DFT results

Within r2SCAN, the 193Ir Mössbauer spectrum of Sr2CeIrO6 (P21/c) is found to have an Ir isomer shift δ (vs. Ir metal) of -0.93 mm/s.
The Mössbauer signal from 193Ir nuclei in IrSrRbH6 (No. 216) was studied in r2SCAN, where its Ir isomer shift δ (vs. Ir metal) equals 0.32 mm/s and its Ir Mössbauer ΔEQ equals 0.00 mm/s.
The 193Ir Mössbauer spectrum of Hf2MnIr (P4/mmm) was studied in r2SCAN, where its Ir isomer shift δ (vs. Ir metal) equals 1.21 mm/s.
The 193Ir Mössbauer spectrum of Zr2IrPdCu2Al2 (P-4m2) was studied in r2SCAN, where its Ir isomer shift δ (vs. Ir metal) equals 1.31 mm/s.
The Mössbauer signal from 193Ir nuclei in Ir2MnNa2S6 (No. 12) was studied in r2SCAN, where its Ir isomer shift δ (vs. Ir metal) equals -0.85 mm/s.
Within r2SCAN, the Mössbauer signal from 193Ir nuclei in IrCaGe3 (No. 107) is found to have an Ir isomer shift δ (vs. Ir metal) of 0.30 mm/s.
Within r2SCAN, the Mössbauer signal from 193Ir nuclei in PtIr3Rh3 (No. 148) is found to have an Ir isomer shift δ (vs. Ir metal) of 0.24 mm/s.
Within r2SCAN, the Mössbauer signal from 193Ir nuclei in IrTi6N4 (No. 63) is found to have an Ir isomer shift δ (vs. Ir metal) of 2.29 mm/s.